Formula; Symmetry; Method; Remark; Bulk modulus [GPa]
Cd2Hg3SeTe4; Imm2, No. 44; Stillinger-Weber (force field); -; 44
Cd4Te3Se; P-43m, No. 215; PET-MAD-S 1.6 (machine-learned potential); -; 40
Mg3ZnSe4; P-43m; PET-MAD-S 1.6 (machine-learned potential); -; 51
Cr4MnVO8; F-43m, No. 216; PET-OMat-S (machine-learned potential); not the ground state; 153
In4GaP5; Imm2; PET-MAD-S 1.6 (machine-learned potential); -; 66
BaSrTiSnO6; Pmm2, No. 25; rigid-ion Morse (force field); doubtful; 160
PtPdGeSi; P2_1/m, No. 11; PET-OMat-S (machine-learned potential); -; 139
TeSe; C2, No. 5; MACE-MPA-0+D3(BJ) (machine-learned potential); doubtful: it relaxed to a cell whose proportions differ from the given one's by over 8%; 27
In2ScGaO6; R3, No. 146; DFT-r2SCAN; -; 188
Ni3Al5; C2/m, No. 12; EAM (force field); -; 87
Pt2AuAg; C2/m; DFT-PBEsol; -; 214
Ru2IrAg; Pmmm, No. 47; PET-OMAD-S (machine-learned potential); -; 229